Compound & Symmetry & Method & Result \\
\hline
PaSr$_{2}$Tl$_{3}$Se$_{6}$ & C2/m, monoclinic & r²SCAN+rVV10 & effective electron mass in the b direction 38 mₑ; effective mass m$_{n}$* for electrons 4° away from the a axis 44 mₑ \\
BeP2 & P21/c & r²SCAN & electron effective mass in a direction tilted 5 degrees from the c axis 0.25 mₑ; effective mass of conduction electrons along a direction inclined 5° to the reciprocal lattice vector a* 0.73 mₑ; effective electron mass in the b direction 2.0 mₑ \\
Ca$_{8}$SrAs$_{6}$ & R$\bar{3}$, rhombohedral & r²SCAN+rVV10 & in-plane (ab) electron effective mass 1.1 mₑ; electron effective mass along [001] 0.84 mₑ \\
NiFe3Cr2(PO4)6 & P1 & r²SCAN+U & effective mass m$_{n}$* for electrons 4° away from the a axis 34 mₑ \\
Tl2Ti(IO3)6 & R-3 & r²SCAN & in-plane (ab) electron effective mass 4.1 mₑ; electron effective mass along [001] 7.2 mₑ \\
Sr$_{2}$CdB$_{2}$O$_{6}$ & C2/m, monoclinic & r²SCAN & electron effective mass in a direction tilted 10 degrees from the c axis 0.37 mₑ; effective electron mass in the b direction 0.49 mₑ; effective mass of conduction electrons along a direction inclined 10° to the reciprocal lattice vector a* 0.61 mₑ \\
C$_{10}$H$_{9}$N$_{3}$O$_{2}$ & P2$_{1}$, monoclinic & r²SCAN+rVV10 & electron effective mass m$_{e}$* at 3° from the (001) normal 4.8 mₑ; effective electron mass in the b direction 5.2 mₑ; effective mass m$_{n}$* for electrons 3° away from the a axis 11 mₑ \\
calcium uranate & R$\bar{3}$m, rhombohedral & r²SCAN & in-plane (ab) electron effective mass 2.7 mₑ \\
Ba$_{3}$ScCO$_{3}$F$_{7}$ & Cmcm, orthorhombic & r²SCAN & electron effective mass along [001] 19 mₑ \\
Tl2Zn3TcF12 & R-3m & r²SCAN & in-plane (ab) electron effective mass 29 mₑ \\
barium hexafluoroarsenate & P1, triclinic & r²SCAN+rVV10 & effective mass m$_{n}$* for electrons 14° away from the a axis 0.95 mₑ; electron mass 30° off the [111] direction 0.97 mₑ; electron mass 12° off the [11$\bar{1}$] direction 1.0 mₑ \\
AcPr$_{2}$Tl$_{3}$S$_{6}$ & C2/m, monoclinic & r²SCAN+rVV10 & effective mass m$_{n}$* for electrons 2° away from the a axis 0.65 mₑ; effective electron mass in the b direction 0.83 mₑ; electron effective mass m$_{e}$* at 2° from the (001) normal 3.0 mₑ \\
aluminum oxide & P2$_{1}$/c, monoclinic & r²SCAN & electron effective mass m$_{e}$* at 15° from the (001) normal 0.40 mₑ; conduction-band effective mass normal to that direction 0.41 mₑ \\
MnAg$_{2}$TeO$_{6}$ & R3, rhombohedral & r²SCAN+U & in-plane (ab) electron effective mass 0.57 mₑ; electron effective mass along [001] 0.93 mₑ \\
Ba$_{2}$RuO$_{6}$H & Cm, monoclinic & r²SCAN & electron effective mass in a direction tilted 2 degrees from the c axis 3.5 mₑ; effective electron mass in the b direction 3.8 mₑ; effective mass of conduction electrons along a direction inclined 2° to the reciprocal lattice vector a* 5.6 mₑ \\
CrO$_{2}$F$_{4}$ & P$\bar{1}$, triclinic & r²SCAN+rVV10 & electron effective mass m$_{e}$* at 20° from the (001) normal 4.1 mₑ; electron mass 19° off the [110] direction 29 mₑ \\
Cs4IO5 & I4 & r²SCAN+rVV10 & in-plane (ab) electron effective mass 1.1 mₑ; electron effective mass along [001] 1.4 mₑ \\
ordered Cs$_{0.75}$K$_{0.25}$Cl & Cmmm, orthorhombic & r²SCAN+rVV10 & electron effective mass along [001] 0.43 mₑ; effective electron mass in the b direction 0.44 mₑ; electron effective mass along the a axis 0.44 mₑ \\
C22H12S4 & C2/c & r²SCAN+rVV10 & effective electron mass in the b direction 1.3 mₑ; electron effective mass along [001] 3.1 mₑ \\
TiCrPdO$_{6}$ & P4$_{2}$nm, tetragonal & r²SCAN & in-plane (ab) electron effective mass 3.0 mₑ; electron effective mass along [001] 3.8 mₑ \\
Tc(CO)3(OH)·H2O & I-4 & r²SCAN+rVV10 & in-plane (ab) electron effective mass 2.0 mₑ; electron effective mass along [001] 5.2 mₑ \\
ScBiS$_{3}$ & R3c, rhombohedral & r²SCAN & in-plane (ab) electron effective mass 1.8 mₑ; electron effective mass along [001] 0.54 mₑ \\
potassium hydroxide & Cmc2$_{1}$, orthorhombic & r²SCAN & effective electron mass in the b direction 0.46 mₑ; electron effective mass along the a axis 0.47 mₑ; electron effective mass along [001] 0.47 mₑ \\
MnBi$_{2}$S$_{4}$ & C2/m, monoclinic & r²SCAN & effective electron mass in the b direction 0.23 mₑ; electron effective mass along [001] 0.41 mₑ; electron effective mass m* parallel to the reciprocal axis a* 1.7 mₑ \\